DFT results

MACE-MPA-0 (machine-learned potential) gives Rb3ClIBr [Imm2, orthorhombic] a Rb3ClBr2–Rb3ClI2 mixing energy (Immm endmembers as reference) of 3.645 meV/atom.

DFT-LDA predicts that In4Al3P6Sb [Cm, monoclinic] has a V/N of 23.5 Å³/atom.

PET-OMAD-S (machine-learned potential) gives SbTeS [C2/m, monoclinic] (remark: doubtful: it relaxed to a cell whose proportions differ from the given one's by over 8%) a formation energy of -0.17 eV/atom.

DFT-LDA gives IrNi2Ag [R-3m, rhombohedral] (remark: doubtful: it includes the strain energy of another functional's geometry) a formation energy of 0.16 eV/atom.

DFT (PBEsol) gives PdAg [Pm-3m, cubic] an average electron speed at the Fermi level of 3.824 10⁵ m/s, an arithmetic mean of the Voigt and Reuss shear moduli of 30.90 GPa, a Young's modulus (Voigt–Reuss–Hill average) of 86.85 GPa, an elastic stiffness coefficient c11 of 154.3 GPa, an elastic stiffness coefficient c12 of 152.2 GPa and an elastic stiffness coefficient c44 of 97.89 GPa.

DFT (PBEsol) predicts that Hf2GaC [P6_3/mmc, hexagonal] has an average DOS within approximately ±0.2 eV of the Fermi level of 0.296 states/eV per atom, an arithmetic mean of the Voigt and Reuss shear moduli of 108.4 GPa, a Young's modulus (Voigt–Reuss–Hill average) of 261.9 GPa, an elastic stiffness coefficient c11 of 311.0 GPa, an elastic stiffness coefficient c12 of 77.03 GPa and an elastic stiffness coefficient c13 of 77.03 GPa.

DFT (r2SCAN) predicts that Al4NPAs2 [I-4, tetragonal] (remark: doubtful) has a hole conductivity effective mass (directional harmonic mean) of 1.208 m_0.

PET-MAD-S 1.6 (machine-learned potential) gives ordered Ba0.5Sr0.5AlGaO4 [P-3, trigonal] a V/N of 14.0 Å³/atom.

DFT (PBEsol) gives perovskite KZnF3 [Pm-3m, cubic] (+3% biaxial strain in the (001) plane) a calculated E_gap of 3.50 eV.

WC predicts that ZnGaAsS [R3m, rhombohedral] (+2.25% biaxial strain in the (0001) plane) has a calculated E_g (direct) of 0.760 eV.

MN12-SX predicts that KTlTeSe4 [Cm, monoclinic] (+2.4% biaxial strain in the (001) plane) has a calculated E_g (direct) of 1.696 eV.

DFT (r2SCAN) gives ordered Mg0.5Hg0.5Te [I-42d, tetragonal] (at 3 GPa) a V/N of 32.4 Å³/atom.